{"compound": "Rh7SnBi2Te2", "space_group": "C2/m, #12", "system": "119Sn Mössbauer spectroscopy", "method": "r²SCAN", "Sn isomer shift relative to CaSnO3 or SnO2 [mm/s]": 1.32, "Sn quadrupole splitting [mm/s]": 0.26, "main component Vzz of the EFG tensor at Sn [×10²¹ V/m²]": -3.05, "quadrupole asymmetry parameter for tin": 0.21}
{"compound": "PdAsO4", "space_group": "Cm, #8", "method": "HSE06", "calculated energy gap [eV]": 1.23}
{"compound": "K3Fe2Se4", "space_group": "Pnma, #62", "method": "r²SCAN+rVV10", "maximum local spin magnetic moment μ_spin within a sphere [μB]": 3.46, "altermagnetic stabilisation energy, min E_other − min EAM [meV per magnetic atom]": -3.4}
{"compound": "PaSc2Os3", "space_group": "P-3m1, #164", "method": "r²SCAN", "Pa 6d orbital occupancy per atom": 3.5, "mean energy of the filled protactinium 6d states measured from the Fermi level [eV]": -3.46, "Pa 5f orbital occupancy per atom": 1.7, "mean energy of the filled protactinium 5f states measured from the Fermi level [eV]": -2.08, "Sc 3d orbital occupancy per atom": 1.8, "mean energy of the filled scandium 3d states measured from the Fermi level [eV]": -2.57}
{"compound": "KIn5S8", "space_group": "C2/m, #12", "method": "r²SCAN", "mean atomic volume [A^3/atom]": 24.0}
{"compound": "La3PdGa3Ge2", "space_group": "P-62m, #189", "method": "r²SCAN", "mean Bader effective charge QB of La [e]": 1.40, "mean Bader effective charge QB of Pd [e]": -1.03, "mean Bader effective charge QB of Ga [e]": -0.20, "mean Bader effective charge QB of Ge [e]": -1.29}
{"compound": "ScCrO2Br2", "space_group": "Pmm2", "method": "r²SCAN+U+rVV10", "dNN(Cr–O) [angstrom]": 2.01, "dNN(Sc–O) [angstrom]": 2.04, "dNN(Cr–Br) [angstrom]": 2.49, "dNN(Sc–Br) [angstrom]": 2.64}
{"compound": "La2Pt4P3", "space_group": "I-4m2, #119", "method": "r²SCAN", "mean atomic volume [A^3/atom]": 18.9}
{"compound": "Na6AgCl8", "space_group": "Fm-3m, #225", "method": "r²SCAN", "plasma frequency [eV]": 0.67, "RMS Fermi velocity [×10⁵ m/s]": 0.92, "product of electrical resistivity ρ and carrier mean free path λ [×10⁻¹⁶ Ω m²]": 108, "spin polarisation of the current [%]": -100}
{"compound": "BaCa2MgCu", "space_group": "P4/mmm, #123", "method": "r²SCAN", "5d-projected local density of states at the Fermi level per eV per barium atom": 1.38, "3d-projected local density of states at the Fermi level per eV per calcium atom": 0.45, "3d-projected local density of states at the Fermi level per eV per copper atom": 0.048}
{"compound": "VAlB4", "space_group": "Immm, #71", "method": "r²SCAN", "mean Bader effective charge QB of V [e]": 1.28, "mean Bader effective charge QB of Al [e]": 2.41, "mean Bader effective charge QB of B [e]": -0.92}
{"compound": "GaVO3", "space_group": "P21/m", "method": "r²SCAN", "asymptotic Curie temperature [K]": -241}